Formula & Symmetry & Case & Theory & Remark & Result \\
\hline
AlSiSb & P3m1 & -1.5% (11$\bar{2}$0) biaxial strain & MACE-MPA-0 (machine-learned potential) & - & energy relative to the unstrained cell 4.021 meV/atom; mean in-plane stress, positive in tension -1.635 GPa \\
PtRh$_3$Y$_4$ & P4/mmm & +1% (110) biaxial strain & PET-MAD-S 1.6 (machine-learned potential) & - & energy relative to the unstrained cell 1.879 meV/atom; mean in-plane stress, positive in tension 1.497 GPa \\
Ti2FeIr2PdZnGa & I212121 & +2.4% uniaxial strain along [100] & SevenNet-l3i5 (machine-learned potential) & - & energy relative to the unstrained cell 1.016 meV/atom; uniaxial stress, positive in tension 0.833 GPa \\
rhombohedral perovskite AlBiO$_3$ & - & +1% (11$\bar{2}$0) biaxial strain & r²SCAN & - & energy relative to the unstrained cell 1.684 meV/atom; mean in-plane stress, positive in tension 2.761 GPa \\
Mg$_4$Ba$_4$AsP$_3$O$_2$ & Amm2 & (010) in-plane biaxial strain of -4.5%, no out-of-plane cell relaxation & SevenNet-0+D3(BJ) (machine-learned potential) & - & energy relative to the unstrained cell 24.88 meV/atom; mean in-plane stress, positive in tension -4.698 GPa \\
BiBaSe$_2$F & P4/nmm & +0.5% [110] uniaxial strain & SevenNet-0 (machine-learned potential) & - & energy relative to the unstrained cell 0.127 meV/atom; uniaxial stress, positive in tension 0.292 GPa \\
NiLaCd$_2$ & Cmcm & under uniaxial strain of +1.5% in the [010] direction, other dimensions fixed & SevenNet-l3i5 (machine-learned potential) & - & energy relative to the unstrained cell 1.318 meV/atom; uniaxial stress, positive in tension 1.232 GPa \\
Au3Cu2 & P-3m1 & +2.4% uniaxial strain along [11-20] & BEEF-vdW & doubtful & energy relative to the unstrained cell 0.207 meV/atom \\
RuTiSrBaO$_6$ & F$\bar{4}$3m & +3% [111] uniaxial strain & PET-OMat-S (machine-learned potential) & - & energy relative to the unstrained cell 7.906 meV/atom; uniaxial stress, positive in tension 6.605 GPa \\
SnZnAgNaS$_4$ & I$\bar{4}$ & +3% (100) biaxial strain & r²SCAN & - & energy relative to the unstrained cell 5.478 meV/atom; mean in-plane stress, positive in tension 1.168 GPa \\
Cu2Sb-type AlMnGe & P4/nmm & +0.5% [100] uniaxial strain & PET-OMat-S (machine-learned potential) & - & energy relative to the unstrained cell 0.123 meV/atom; uniaxial stress, positive in tension 0.533 GPa \\
SnPb$_4$S$_5$ & R$\bar{3}$m & [11$\bar{2}$0]–[1$\bar{1}$00] shear strain: +2.25% & SOGGA & - & energy relative to the unstrained cell 1.416 meV/atom; shear stress 0.809 GPa \\
bcc Fe & Im-3m & +2% biaxial strain in the (110) plane & GGA-PBEsol & doubtful & energy relative to the unstrained cell 9.863 meV/atom \\
Al$_4$CO$_4$ & Cmc2$_1$ & +0.5% [100] uniaxial strain & MACE-MPA-0 (machine-learned potential) & - & energy relative to the unstrained cell 0.208 meV/atom; uniaxial stress, positive in tension 1.062 GPa \\
Fe3CoMn2 & C2/m & +0.8% biaxial strain in the (001) plane & MEAM (force field) & - & energy relative to the unstrained cell 0.962 meV/atom; mean in-plane stress, positive in tension 1.679 GPa \\
brownmillerite In$_2$Sr$_2$O$_5$ & - & -0.8% (100) biaxial strain & r²SCAN & - & energy relative to the unstrained cell 1.121 meV/atom; mean in-plane stress, positive in tension -1.327 GPa \\
Mn2CoAl3 & P4/mmm & +3% biaxial strain in the (001) plane & PET-OMat-S (machine-learned potential) & - & energy relative to the unstrained cell 11.17 meV/atom; mean in-plane stress, positive in tension 3.269 GPa \\
CdAuKS$_2$ & P2/c & +0.5% [100] uniaxial strain & PET-OMat-S+D3(BJ) (machine-learned potential) & - & energy relative to the unstrained cell 0.046 meV/atom; uniaxial stress, positive in tension 0.116 GPa \\
ZrGeO$_4$ & I4$_1$/a & (001) in-plane biaxial strain of -1.5%, no out-of-plane cell relaxation & PET-OMat-S (machine-learned potential) & - & energy relative to the unstrained cell 8.469 meV/atom; mean in-plane stress, positive in tension -8.690 GPa \\
InFe$_6$Sb & P4/mmm & +2.4% (001) biaxial strain & PET-OMat-S (machine-learned potential) & - & energy relative to the unstrained cell 5.753 meV/atom; mean in-plane stress, positive in tension 2.348 GPa \\
WC-type NbN & P-6m2 & +4.5% shear strain between [11-20] and [1-100] & PET-MAD-S 1.6 (machine-learned potential) & - & energy relative to the unstrained cell 11.71 meV/atom; shear stress 7.772 GPa \\
Pd2AlSn & P21/c & -2.4% uniaxial strain along [001] & r²SCAN & doubtful & energy relative to the unstrained cell 3.482 meV/atom \\
gupeiite (Fe$_3$Si) & - & -3% [111] uniaxial strain & HSE & doubtful & energy relative to the unstrained cell -45.64 meV/atom; uniaxial stress, positive in tension -1.702 GPa \\
Al$_2$Ru & I4/mmm & +0.5% [001] uniaxial strain & SG4 & - & energy relative to the unstrained cell 0.215 meV/atom; uniaxial stress, positive in tension 1.071 GPa \\
alpha-UNa$_2$O$_4$ & - & [010]–[100] shear strain: +1.5% & PET-OMat-S+D3(BJ) (machine-learned potential) & - & energy relative to the unstrained cell 0.293 meV/atom; shear stress 0.457 GPa \\
SnCaO$_3$ & R$\bar{3}$ & (0001) in-plane biaxial strain of -4.5%, no out-of-plane cell relaxation & rigid-ion Morse (force field) & - & energy relative to the unstrained cell 67.31 meV/atom; mean in-plane stress, positive in tension -19.76 GPa \\
alpha-PbO & P4/nmm & -1% [100] uniaxial strain & LDA & - & energy relative to the unstrained cell 0.057 meV/atom; uniaxial stress, positive in tension -0.097 GPa \\
Hf4PtPd & P4/mmm & -0.75% biaxial strain in the (001) plane & MACE-MPA-0 (machine-learned potential) & - & energy relative to the unstrained cell 0.956 meV/atom; mean in-plane stress, positive in tension -1.011 GPa \\
tetragonal HfSrO$_3$ & - & -0.75% [110] uniaxial strain & GGA-PBEsol & - & energy relative to the unstrained cell 0.735 meV/atom; uniaxial stress, positive in tension -2.118 GPa \\
Zn$_3$HgSTe$_3$ & R3m & (0001) in-plane biaxial strain of +1.5%, no out-of-plane cell relaxation & Stillinger-Weber (force field) & - & energy relative to the unstrained cell 5.086 meV/atom; mean in-plane stress, positive in tension 1.887 GPa \\
Sn$_2$PbSrO$_6$ & I$\bar{4}$2m & -1.5% (100) biaxial strain & PET-MAD-S 1.6 (machine-learned potential) & - & energy relative to the unstrained cell 5.978 meV/atom; mean in-plane stress, positive in tension -4.856 GPa \\
MnCo & P3m1 & +1.2% (10$\bar{1}$0) biaxial strain & CHGNet 0.3.0 (machine-learned potential) & - & energy relative to the unstrained cell 1.923 meV/atom; mean in-plane stress, positive in tension 2.300 GPa \\